Computed values

We ran DFT-PBEsol on Zn2SiO4 in I-42m and found that its elastic Debye temperature θ_D is 415.6 K. Experiment gives Zn2SiO4 (willemite, R-3) a Debye temperature of 815 K (298 K, calorimetric, effective value from heat capacity at room temperature).
When Y2TeH4 in R-3m is calculated with DFT-PBEsol, the elastic Debye temperature θ_D is 452.1 K.
We ran DFT-PBEsol on Ba3GeSe5 in I4/mcm and found that its elastic Debye temperature θ_D is 209.2 K.
When Ba2Ag2Al in Immm is calculated with DFT-PBEsol, the elastic Debye temperature θ_D is 170.9 K.
When TiSnS3Se in C2/m is calculated with DFT-PBEsol, the elastic Debye temperature θ_D is 267.5 K.
We ran DFT-PBEsol on BaPdCuSi in R3m and found that its elastic Debye temperature θ_D is 236.7 K.
We ran DFT-PBEsol on Hf5Cr in Cmmm and found that its elastic Debye temperature θ_D is 245.5 K.
When Ti3Ag2NiGaAl2 in Amm2 is calculated with DFT-PBEsol, the elastic Debye temperature θ_D is 385.7 K.
When MoTa2NbC4 in Pmmm is calculated with DFT-PBEsol, the elastic Debye temperature θ_D is 656.2 K.
We ran PET-MAD-S 1.6+D3(BJ) (machine-learned potential) on In3P2As in Cm and found that its elastic Debye temperature θ_D is 260.3 K.
We ran DFT-PBEsol on Na2TlBiBr6 in R3 and found that its elastic Debye temperature θ_D is 107.5 K.
We ran DFT-PBEsol on MgZn5Se4Te2 in P3m1 and found that its elastic Debye temperature θ_D is 238.1 K.